Within optPBE-vdW, a (110)-oriented brannerite-type Ti$_2$UO$_6$ surface (13.7 Å film) (remark: doubtful) is found to have an E$_{vac}$ − E$_F$ of 4.18 eV. a (11$\bar{2}$0)-oriented rhombohedral PtCo$_2$Ir surface [R$\bar{3}$m, rhombohedral] (7.9 Å film) was studied in SOGGA, where its E$_{vac}$ − E$_F$ equals 4.75 eV. Within GGA-PBEsol, a (110)-oriented tetragonal Co$_4$Cr surface [I4/m, tetragonal] (3.9 Å film) (remark: doubtful) is found to have an E$_{vac}$ − E$_F$ of 4.41 eV. The (11-20) surface of Zr4ZnGaC2 [P-6m2] (8.2 Å film) was studied in DFT-LDA, where its E$_{vac}$ − E$_F$ equals 3.20 eV. Within HISS, a slab cut parallel to the (0001) plane of Ni$_2$Fe$_7$ (about 7 Å thick ({111} on the underlying cubic axes), with Co for the outermost Fe) is found to have an E$_{vac}$ − E$_F$ of 3.95 eV. a (010)-oriented monoclinic Mn$_2$ScYCSi$_2$ surface [Cm, monoclinic] (3.7 Å film) was studied in r2SCAN+rVV10, where its E$_{vac}$ − E$_F$ equals 3.74 eV. a (11$\bar{2}$0)-oriented hexagonal ZrY$_2$Mg$_6$ surface [P6/mmm, hexagonal] (8.9 Å film) was studied in r2SCAN+rVV10, where its E$_{vac}$ − E$_F$ equals 3.83 eV. A (001) film of Mg4In5Ga (about 14 Å thick (on the ordered crystal's own axes), with Al for the outermost In) was studied in r2SCAN meta-GGA, where its E$_{vac}$ − E$_F$ equals 3.85 eV.